HSE06 predicts that GeCl3 in R-3, no. 148 has a calculated electronic band gap of 4.53 eV.

HSE06 predicts that Ag3K3Sb2 in R-3m, no. 166 has a calculated electronic band gap of 1.74 eV.